Calculated properties

Formula & Space group & Theory & Remark & Pugh ratio (K/G) & Speed of longitudinal sound waves [km s⁻¹] & Shear wave velocity [km s⁻¹] & Debye sound velocity v$_D$ [km s⁻¹] & θ$_D$ [K] & Minimum lattice thermal conductivity κ$_{min}$ [W/mK] \\
\hline
CaVF$_6$ & P$\bar{1}$, no. 2 & r2SCAN+U & - & 0.58 & 3.14 & 2.27 & 2.45 & 296 & 0.70 \\
CaRu2O6 & P-31m & DFT (r2SCAN) & - & 2.25 & 5.98 & 3.16 & 3.53 & 452 & 1.3 \\
La4SnPSe2 & P2/m & r2SCAN+rVV10 & metallic, and in good metals electrons carry most of the heat & 1.74 & 4.42 & 2.52 & 2.80 & 268 & 0.55 \\
KNa$_2$P$_3$O$_9$ & P$\bar{1}$, no. 2 & DFT (r2SCAN) & - & 1.95 & 4.60 & 2.54 & 2.83 & 356 & 0.96 \\